Computed values

[r²SCAN+U] orthorhombic V2SiO6 (space group #62): mass density = 3.96 g/cm³, energy relative to the most stable decomposition products = 27 meV atom⁻¹
[r2SCAN] cubic Li2PtCu (space group #225), (331) surface: workfunction = 3.5 eV
[r²SCAN+U+rVV10] hexagonal CuFeRh2O5 (space group #187): shear modulus = 54 GPa, Young's modulus = 149 GPa
[r²SCAN+U+rVV10] CrSnSeO4 (space group P1): mass density = 5.63 g/cm³, energy relative to the most stable decomposition products = 90 meV atom⁻¹, density of states at the Fermi energy = 0.06 per eV per atom
[r2SCAN] hexagonal MoRe3C2 (space group #187): bulk modulus B = 396 GPa
[r2SCAN] monoclinic Sc3ZrN (space group #12): volume = 19 Å³/atom
[r2SCAN] trigonal TcAu2Tl5 (space group #150): net magnetic moment μ = 0.0 Bohr magnetons per atom
[r2SCAN] tetragonal K4LiSn2N3 (space group #92): highest magnetic moment on any atom = 0.29 μ_B, saturation magnetization = 0.04 T
[r2SCAN] tetragonal Gd3Nb4O3 (space group #139): mass density = 8.69 g/cm³, energy relative to the most stable decomposition products = 347 meV atom⁻¹, cohesive energy E_c = 6.15 eV per atom, density of states at the Fermi energy = 0.69 per eV per atom
[r2SCAN] orthorhombic Sr3Mo2Al3 (space group #63): mass density = 3.76 g/cm³, cohesive energy E_c = 3.58 eV per atom
[r2SCAN] trigonal ThScAu2InSn (space group #156): volume = 23 Å³/atom
[r²SCAN, Reuss's bound at 300 K] trigonal La2MoO6 (space group #147): B_R (300 K, r2SCAN) = 125.7 GPa